Simulation summary

compound, system, method, remark, smallest-magnitude principal value of the ²⁷Al hyperfine tensor [MHz], intermediate-magnitude principal component of A(²⁷Al) [MHz], largest-magnitude principal value of the ²⁷Al hyperfine tensor [MHz]
α-alumina, "carbon-hydrogen pair (C_Al–H_i), charge -1, spin 1/2, about C1 symmetry, nucleus: Al with 6 O at 1.77 to 2.04 Å, 2.79 Å from the atom with the most spin", HSE, this charge is never the stable one; the isotropic part lacks core polarization, 24.6, 25.1, 31.1